Relaxed structures from a DFT study of an ordered monolayer of the carboxylic acid C7H6O2 (R-COOH → RCOO* + H*, R = phenyl, H* on a surface anion) on bare MgO(100)

They can include metastable forms, forms that only their symmetry keeps from distorting, and reference structures, such as a clean host or a free molecule. Many lattices were held, and may come from another functional. Learned potentials proposed many of the starting structures, and made any amorphous part.

A slab (14 C, 12 H, 15 Mg and 19 O atoms), relaxed in rev-vdW-DF2 with the first 10 atoms held:
60
Lattice="-8.8991 5.9328 0 -2.9664 -2.9664 0 0 0 30" pbc="T T F"
O -4.468 -1.491 1
O -1.502 -1.491 1
Mg -5.951 -0.007 1.04
Mg -2.985 -0.007 1.04
Mg -0.018 -0.007 1.04
O -7.435 1.476 1
O -4.468 1.476 1
Mg -8.917 2.96 1.04
Mg -5.951 2.96 1.04
O -7.435 4.442 1
Mg -1.519 -1.483 3.113
O -5.949 -0.004 3.102
O -2.955 -0.029 3.141
Mg -4.466 1.48 3.145
O -5.973 2.99 3.141
Mg -7.427 4.425 3.112
Mg -4.478 -1.473 3.154
Mg -7.417 1.466 3.155
O -8.947 2.976 3.209
O -8.901 5.897 3.21
O -4.488 -1.434 5.194
Mg -5.946 -0.001 5.207
O -7.379 1.458 5.197
O -4.462 1.483 5.228
Mg -0.152 0.089 5.328
Mg -8.823 2.827 5.324
O -10.403 4.353 5.372
O -7.524 4.441 5.373
Mg -3.079 0.101 5.466
Mg -5.843 2.867 5.474
H -10.336 4.437 6.358
H -7.446 4.502 6.359
O -8.984 2.652 7.345
O -0.341 -0.077 7.352
O -2.59 0.082 7.462
O -5.857 3.37 7.473
C -1.433 0.163 7.992
C -8.748 1.565 7.995
C -1.33 0.498 9.441
C -8.424 1.684 9.446
H -11.059 3.205 9.483
H -8.701 3.819 9.459
H -3.447 0.808 9.672
H -5.136 2.539 9.708
C -3.048 -2.508 10.078
C -8.477 2.94 10.067
C -8.118 0.546 10.202
C -2.48 0.798 10.181
C -2.953 -2.276 11.448
C -8.249 3.056 11.436
C -7.884 0.668 11.571
C -2.38 1.033 11.551
H -10.874 3.63 11.933
H -8.284 4.04 11.909
H -3.28 1.23 12.135
C -4.104 -1.994 12.187
C -7.954 1.918 12.19
H -4.709 2.745 12.167
H -4.032 -1.816 13.264
H -7.773 2.006 13.265

A slab (14 C, 12 H, 15 Mg and 19 O atoms), relaxed in rev-vdW-DF2 with the first 10 atoms held:
60
Lattice="-5.9328 2.9664 0 -2.9664 -5.9328 0 0 0 30" pbc="T T F"
O -4.468 -4.457 1
Mg -5.951 -2.973 1.04
Mg -2.985 -2.973 1.04
O -7.435 -1.491 1
O -4.468 -1.491 1
O -1.502 -1.491 1
Mg -5.951 -0.007 1.04
Mg -2.985 -0.007 1.04
Mg -0.018 -0.007 1.04
O -4.468 1.476 1
O -2.998 -5.914 3.135
Mg -4.458 -4.464 3.087
Mg -4.463 -1.498 3.106
O -5.939 -0.031 3.12
O -5.916 -2.992 3.186
O -3.025 -2.966 3.188
Mg -7.457 -1.496 3.154
Mg -1.495 -1.463 3.159
O -2.976 -0.003 3.178
Mg -4.47 1.478 3.155
O -7.437 -1.457 5.181
O -1.471 -1.448 5.199
Mg -6.002 0.052 5.195
O -4.462 1.397 5.187
Mg -6.121 -2.975 5.346
Mg -2.83 -2.968 5.401
O -4.55 -1.505 5.353
Mg -2.974 -0.012 5.409
Mg -5.874 2.879 5.522
O -4.445 -4.427 5.597
H -4.46 -1.608 6.334
H -4.504 -4.342 6.582
O -6.177 -2.849 7.36
O -3.012 -2.586 7.403
O -3.031 -0.33 7.437
O -8.429 -3.084 7.533
C -7.264 -2.962 8.034
C -2.904 -1.464 8.017
C -7.118 -2.947 9.523
H -5.461 -1.568 9.46
C -2.677 -1.492 9.49
H -2.871 -3.635 9.607
H -2.457 0.648 9.654
H -5.777 1.612 9.88
C -6.108 -2.168 10.104
C -2.699 -2.717 10.172
C -2.478 -0.298 10.198
C -4.99 2.216 10.338
C -5.943 -2.146 11.487
C -2.527 -2.748 11.554
C -2.302 -0.334 11.581
C -4.796 2.206 11.72
H -5.169 -1.515 11.929
H -2.552 -3.705 12.079
H -2.14 0.598 12.127
C -6.762 -2.939 12.295
C -2.329 -1.557 12.258
H -5.432 1.577 12.346
H -2.195 -1.583 13.343
H -6.622 -2.939 13.38

A slab (14 C, 12 H, 15 Mg and 19 O atoms), relaxed in rev-vdW-DF2 with the first 10 atoms held:
60
Lattice="-5.9328 2.9664 0 -2.9664 -5.9328 0 0 0 30" pbc="T T F"
O -4.468 -4.457 1
Mg -5.951 -2.973 1.04
Mg -2.985 -2.973 1.04
O -7.435 -1.491 1
O -4.468 -1.491 1
O -1.502 -1.491 1
Mg -5.951 -0.007 1.04
Mg -2.985 -0.007 1.04
Mg -0.018 -0.007 1.04
O -4.468 1.476 1
O -5.969 -2.981 3.146
O -2.967 -2.963 3.148
Mg -7.447 -1.5 3.145
Mg -4.452 -1.515 3.141
Mg -1.509 -1.488 3.101
O -5.943 0.018 3.133
Mg -4.456 1.491 3.111
Mg -4.48 -4.444 3.176
O -2.978 -0.009 3.176
O -0.03 -0.029 3.181
O -4.447 -1.491 5.19
O -7.439 -1.45 5.204
Mg -5.93 -0.145 5.159
O -4.499 -4.453 5.259
O -1.359 -1.484 5.342
O -4.463 1.404 5.298
Mg -2.986 -5.78 5.362
Mg -3.066 -3.02 5.399
Mg -5.888 -2.913 5.447
Mg -2.974 -0.007 5.373
H -1.585 -1.675 6.301
H -4.704 1.626 6.256
O -5.483 2.545 7.343
O -2.671 -2.461 7.407
O -3.065 -0.239 7.402
O -6.276 -2.797 7.495
C -7.41 -2.999 8.02
C -2.982 -1.357 8.003
C -7.588 -2.85 9.491
C -3.192 -1.383 9.478
H -3.434 -3.523 9.58
H -6.257 1.678 9.553
H -5.991 -1.417 9.713
H -2.984 0.754 9.653
C -5.615 2.336 10.141
C -3.399 -2.594 10.152
C -6.755 -2 10.23
C -3.158 -0.177 10.195
C -3.575 -2.593 11.535
C -5.753 2.413 11.526
C -6.922 -1.898 11.611
C -3.317 -0.184 11.579
H -0.583 -1.155 12.027
H -3.758 -3.536 12.055
H -3.278 0.758 12.132
C -3.523 -1.393 12.25
H -6.288 -1.215 12.179
C -7.889 -2.669 12.261
H -8 -2.599 13.347
H -3.655 -1.4 13.336

A slab (14 C, 12 H, 18 Mg and 22 O atoms), relaxed in rev-vdW-DF2 with the first 12 atoms held:
66
Lattice="5.9328 0 0 0 8.8991 0 0 0 30" pbc="T T F"
O 1.464 1.476 1
O 4.431 1.476 1
Mg 2.948 2.96 1.04
Mg 5.915 2.96 1.04
O 1.464 4.442 1
O 4.431 4.442 1
Mg 2.948 5.926 1.04
Mg 5.915 5.926 1.04
O 1.464 7.408 1
O 4.431 7.408 1
Mg 2.948 8.892 1.04
Mg 5.915 8.892 1.04
Mg 1.463 1.477 3.126
Mg 4.434 1.478 3.134
O 2.948 2.958 3.097
O 5.915 2.961 3.096
Mg 1.465 4.442 3.139
Mg 4.43 4.443 3.13
Mg 1.461 7.407 3.147
Mg 4.43 7.407 3.145
O 5.914 5.949 3.19
O 2.946 5.95 3.192
O 2.949 8.867 3.188
O 5.913 8.866 3.188
O 1.461 1.527 5.175
O 4.438 1.534 5.224
Mg 2.948 2.952 5.2
Mg 5.914 2.963 5.198
O 1.467 4.381 5.234
O 4.427 4.387 5.18
Mg 2.957 0.163 5.361
Mg 5.913 0.172 5.39
Mg 2.941 5.741 5.392
Mg 5.916 5.751 5.398
O 1.516 7.307 5.368
O 4.492 7.513 5.364
H 4.289 7.324 6.318
H 1.347 7.525 6.326
O 2.72 0.171 7.394
O 5.643 5.776 7.443
O 3.407 6.085 7.366
O 0.484 8.766 7.382
C 1.579 0.227 7.957
C 4.501 5.849 8.003
H 3.449 1.655 9.263
C 1.5 0.738 9.355
C 4.411 5.697 9.485
H 2.437 6.556 9.575
H 0.436 4.812 9.673
H 5.467 8.821 9.704
C 2.566 1.481 9.884
C 0.359 0.497 10.133
C 5.478 5.148 10.209
C 3.26 6.136 10.157
C 2.485 1.994 11.178
C 0.295 0.982 11.439
C 3.188 6.049 11.546
H 3.303 2.6 11.574
C 5.39 5.036 11.596
H 5.344 0.78 12.049
C 1.353 1.735 11.958
H 2.299 6.416 12.065
H 0.284 4.592 12.155
C 4.251 5.495 12.266
H 1.294 2.124 12.978
H 4.193 5.421 13.355

A slab (14 C, 12 H, 18 Mg and 22 O atoms), relaxed in rev-vdW-DF2 with the first 12 atoms held:
66
Lattice="-5.9328 5.9328 0 -2.9664 -5.9328 0 0 0 30" pbc="T T F"
Mg -2.985 -2.973 1.04
O -4.468 -1.491 1
O -1.502 -1.491 1
Mg -5.951 -0.007 1.04
Mg -2.985 -0.007 1.04
Mg -0.018 -0.007 1.04
O -7.435 1.476 1
O -4.468 1.476 1
O -1.502 1.476 1
Mg -5.951 2.96 1.04
Mg -2.985 2.96 1.04
O -4.468 4.442 1
O -2.998 -2.963 3.133
Mg -4.483 -1.491 3.106
Mg -1.483 -1.494 3.137
O -2.996 -0.01 3.125
O -0.008 -0.016 3.147
Mg -7.431 1.46 3.145
Mg -1.499 1.487 3.133
Mg -4.47 4.439 3.133
O -5.949 -0.031 3.183
Mg -4.468 1.49 3.161
O -5.939 2.959 3.161
O -2.983 2.983 3.177
O -4.456 -4.44 5.233
Mg -2.915 -3.021 5.216
O -1.526 -1.485 5.189
Mg -2.913 0.027 5.183
O -4.447 1.441 5.238
O -7.462 1.45 5.23
O -7.359 -1.513 5.32
O -4.356 -1.524 5.325
Mg -5.959 0.128 5.368
Mg -0.102 0.056 5.361
Mg -6.014 2.9 5.37
Mg -2.984 2.819 5.456
H -4.626 -1.289 6.271
H -4.666 4.576 6.272
O -5.553 -0.49 7.365
O -6.12 3.196 7.396
O -5.825 5.426 7.364
O -5.886 -2.71 7.502
C -6.371 4.359 7.842
C -5.929 -1.547 8.014
H -1.946 -3.532 8.893
C -1.429 -1.438 8.948
H -1.125 0.68 9.182
C -2.146 -2.569 9.371
C -6.462 -1.361 9.389
H -6.116 0.764 9.381
C -1.674 -0.193 9.542
H -4.002 2.493 9.603
C -6.508 -0.08 9.956
C -4.017 3.473 10.086
C -3.093 -2.453 10.387
C -2.614 -0.085 10.567
H -3.658 -3.331 10.709
C -3.324 -1.213 10.99
H -2.803 0.885 11.034
C -7.069 0.098 11.219
C -4.57 3.655 11.353
H -7.124 1.099 11.654
H -4.075 -1.122 11.78
C -7.58 -1 11.919
H -4.987 2.801 11.894
H -8.031 -0.857 12.905

A slab (14 C, 12 H, 18 Mg and 22 O atoms), relaxed in rev-vdW-DF2 with the first 12 atoms held:
66
Lattice="2.9664 8.8991 0 -5.9328 0 0 0 0 30" pbc="T T F"
O -4.468 1.476 1
O -1.502 1.476 1
Mg -2.985 2.96 1.04
Mg -0.018 2.96 1.04
O -1.502 4.442 1
O 1.464 4.442 1
Mg -2.985 5.926 1.04
Mg -0.018 5.926 1.04
O -1.502 7.408 1
O 1.465 7.408 1
Mg -0.018 8.892 1.04
Mg 2.948 8.892 1.04
Mg -1.508 1.453 3.109
Mg -1.514 4.454 3.1
Mg 1.48 4.466 3.132
O -2.97 5.914 3.15
O -0.033 5.91 3.133
O -2.977 0.007 3.157
O -0.028 0.012 3.158
Mg -4.464 1.443 3.156
O -2.961 2.958 3.181
O -0.045 2.955 3.156
Mg -1.511 7.412 3.165
Mg 1.476 7.429 3.156
O -4.472 1.461 5.242
Mg 0.098 2.965 5.2
O 1.453 4.457 5.188
Mg 0.044 5.988 5.217
O 1.453 7.438 5.203
Mg -3.113 2.948 5.309
O -1.492 7.361 5.253
O -1.473 1.615 5.369
O -1.388 4.469 5.368
Mg -3.04 6.017 5.414
Mg -2.92 8.825 5.432
Mg -0.09 8.803 5.423
H -1.63 1.382 6.326
H -1.675 4.257 6.318
O -2.727 3.432 7.312
O -2.535 0.19 7.416
O -3.232 5.618 7.451
O 2.678 8.895 7.461
C -3.445 4.41 7.772
C 1.535 8.787 8.006
H 0.473 6.039 8.541
C 1.344 4.067 8.659
H -3.97 2.019 8.891
C 0.364 5.031 8.947
C -4.719 2.765 9.166
H -2.482 7.512 9.379
C 1.458 8.307 9.418
H -3.536 0.073 9.693
C -0.728 4.697 9.743
H -1.503 5.44 9.94
C 0.133 2.445 9.986
C -3.374 7.657 9.992
C 0.287 8.489 10.166
C -0.84 3.407 10.271
H 0.033 1.434 10.387
H -1.702 3.143 10.89
C -3.45 7.187 11.302
C 0.226 8.047 11.487
H -2.602 6.656 11.742
C 1.322 7.39 12.054
H -0.681 8.209 12.073
H 1.268 7.027 13.083

A slab (14 C, 12 H, 21 Mg and 25 O atoms), relaxed in rev-vdW-DF2 with the first 14 atoms held:
72
Lattice="-8.8991 2.9664 0 -2.9664 -5.9328 0 0 0 30" pbc="T T F"
O -4.468 -4.457 1
Mg -8.917 -2.973 1.04
Mg -5.951 -2.973 1.04
Mg -2.985 -2.973 1.04
O -10.401 -1.491 1
O -7.435 -1.491 1
O -4.468 -1.491 1
O -1.502 -1.491 1
Mg -8.917 -0.007 1.04
Mg -5.951 -0.007 1.04
Mg -2.985 -0.007 1.04
Mg -0.018 -0.007 1.04
O -7.435 1.476 1
O -4.468 1.476 1
O -8.923 -2.973 3.118
Mg -10.395 -1.482 3.127
Mg -7.412 -1.497 3.131
Mg -4.472 -1.485 3.144
Mg -1.519 -1.484 3.105
O -8.932 0.016 3.13
O -0.032 -0.01 3.143
Mg -7.421 1.474 3.131
Mg -4.48 -4.455 3.165
O -5.936 -2.978 3.159
O -2.978 -2.955 3.19
O -5.943 -0.015 3.151
O -2.982 -0.03 3.189
Mg -4.473 1.457 3.16
Mg -8.917 -2.966 5.229
Mg -11.808 -2.928 5.221
O -10.361 -1.48 5.246
O -7.441 -1.499 5.177
Mg -8.832 -0.067 5.196
O -7.464 1.511 5.238
O -4.453 -4.468 5.257
Mg -6.051 -3.029 5.318
O -4.387 -1.466 5.31
O -1.382 -1.477 5.347
O -4.511 1.482 5.256
Mg -2.988 -3.109 5.374
Mg -6.021 0.088 5.413
Mg -2.993 0.129 5.459
H -4.684 -1.661 6.257
H -1.645 -1.663 6.295
O -5.761 -2.456 7.294
O -2.664 -2.534 7.388
O -6.245 -0.269 7.46
O -2.908 -0.3 7.503
C -6.471 -1.482 7.759
C -3.002 -1.461 8.023
H -7.362 -3.958 8.372
C -7.628 -1.83 8.632
C -7.969 -3.176 8.835
H -8.16 0.226 8.999
H -3.855 -3.719 9.216
C -8.422 -0.817 9.192
C -3.538 -1.597 9.404
C -9.086 -3.503 9.604
H -6.377 1.379 9.749
H -3.375 0.508 9.823
C -3.958 -2.852 9.871
C -9.532 -1.147 9.966
C -9.864 -2.49 10.173
C -3.691 -0.462 10.212
H -10.153 -0.359 10.397
H -10.742 -2.747 10.773
C -4.531 -2.964 11.136
H -4.874 -3.938 11.494
C -4.254 -0.581 11.481
C -4.678 -1.831 11.942
H -4.379 0.306 12.107
H -5.133 -1.921 12.931

A slab (14 C, 12 H, 21 Mg and 25 O atoms), relaxed in rev-vdW-DF2 with the first 14 atoms held:
72
Lattice="-8.8991 2.9664 0 -2.9664 -5.9328 0 0 0 30" pbc="T T F"
O -4.468 -4.457 1
Mg -8.917 -2.973 1.04
Mg -5.951 -2.973 1.04
Mg -2.985 -2.973 1.04
O -10.401 -1.491 1
O -7.435 -1.491 1
O -4.468 -1.491 1
O -1.502 -1.491 1
Mg -8.917 -0.007 1.04
Mg -5.951 -0.007 1.04
Mg -2.985 -0.007 1.04
Mg -0.018 -0.007 1.04
O -7.435 1.476 1
O -4.468 1.476 1
Mg -4.472 -4.449 3.147
O -2.98 -2.976 3.116
Mg -10.421 -1.515 3.144
Mg -7.418 -1.497 3.12
Mg -4.475 -1.498 3.149
Mg -1.507 -1.475 3.13
O -2.985 -0.001 3.122
Mg -7.43 1.48 3.097
Mg -7.422 -4.443 3.173
O -8.921 -2.982 3.192
O -5.966 -2.953 3.155
O -8.888 -0.008 3.154
O -5.977 0.005 3.196
O -8.904 2.929 3.155
O -4.472 -4.459 5.237
Mg -2.997 -2.967 5.233
O -10.421 -1.487 5.19
O -4.423 -1.501 5.219
O -1.507 -1.486 5.241
Mg -9.074 -0.01 5.192
Mg -2.962 -0.017 5.225
O -7.41 -4.447 5.26
O -7.521 -1.481 5.326
Mg -3.072 -5.864 5.403
Mg -5.874 -3.054 5.447
Mg -8.911 -2.995 5.38
Mg -5.768 -0.015 5.376
O -7.453 1.354 5.426
H -7.298 -1.287 6.281
H -7.487 1.543 6.404
O -11.49 -2.929 7.42
O -9.24 -2.917 7.424
O -6.238 -0.451 7.365
O -5.905 -2.678 7.494
C -10.371 -2.415 7.762
H -3.474 -3.548 7.921
C -5.965 -1.528 8.026
C -2.55 -3.207 8.403
C -10.357 -1.118 8.503
H -3.276 -1.213 8.803
C -2.448 -1.913 8.917
C -9.198 -0.706 9.177
H -8.361 -1.401 9.255
H -5.589 0.767 9.385
C -5.729 -1.383 9.491
C -1.288 -1.506 9.578
C -9.121 0.57 9.73
H -5.811 -3.502 9.855
H -1.208 -0.485 9.959
C -5.536 -0.106 10.042
H -8.212 0.881 10.249
C -5.664 -2.519 10.308
C -5.264 0.026 11.403
C -5.41 -2.38 11.671
H -5.1 1.018 11.831
C -5.203 -1.109 12.218
H -5.361 -3.264 12.31
H -4.994 -1.004 13.285

A slab (14 C, 12 H, 21 Mg and 25 O atoms), relaxed in rev-vdW-DF2 with the first 14 atoms held:
72
Lattice="-8.8991 2.9664 0 -2.9664 -5.9328 0 0 0 30" pbc="T T F"
O -4.468 -4.457 1
Mg -8.917 -2.973 1.04
Mg -5.951 -2.973 1.04
Mg -2.985 -2.973 1.04
O -10.401 -1.491 1
O -7.435 -1.491 1
O -4.468 -1.491 1
O -1.502 -1.491 1
Mg -8.917 -0.007 1.04
Mg -5.951 -0.007 1.04
Mg -2.985 -0.007 1.04
Mg -0.018 -0.007 1.04
O -7.435 1.476 1
O -4.468 1.476 1
Mg -4.474 -4.446 3.145
O -2.98 -2.973 3.115
Mg -10.422 -1.511 3.139
Mg -7.413 -1.497 3.112
Mg -1.507 -1.473 3.129
O -2.982 0 3.125
Mg -7.427 1.474 3.105
O -8.92 -2.979 3.191
O -5.966 -2.955 3.158
Mg -4.48 -1.49 3.154
O -8.889 -0.01 3.153
O -5.978 0.001 3.19
Mg -4.459 1.481 3.179
O -8.904 2.93 3.156
O -4.464 -4.461 5.245
Mg -2.997 -2.961 5.223
O -10.43 -1.477 5.186
O -4.415 -1.499 5.219
Mg -9.065 -0.007 5.186
Mg -2.965 -0.014 5.229
O -7.409 -4.448 5.263
Mg -8.912 -3.005 5.346
O -7.504 -1.465 5.33
O -1.497 -1.482 5.255
Mg -3.064 -5.854 5.388
O -7.432 1.359 5.413
Mg -5.859 -3.051 5.453
Mg -5.775 -0.025 5.451
H -7.423 -1.431 6.313
H -7.6 1.625 6.375
O -11.309 -3.135 7.408
O -9.115 -2.638 7.378
O -5.972 -2.666 7.469
O -6.164 -0.412 7.455
C -10.302 -2.423 7.788
C -6.111 -1.549 8.06
H -8.584 -0.431 8.427
C -10.557 -1.272 8.702
C -9.558 -0.306 8.902
H -3.695 -4.813 9.129
C -2.911 -4.075 9.315
C -6.314 -1.546 9.539
H -6.845 -3.628 9.58
H -5.875 0.551 9.749
C -9.802 0.805 9.705
H -9.024 1.561 9.832
C -3.143 -2.976 10.14
C -6.715 -2.725 10.182
C -2.144 -2.016 10.331
C -6.159 -0.365 10.275
H -4.112 -2.855 10.626
H -2.339 -1.148 10.966
C -6.952 -2.722 11.555
C -6.382 -0.369 11.651
H -7.271 -3.64 12.056
H -6.263 0.553 12.226
C -6.78 -1.546 12.292
H -6.965 -1.546 13.369
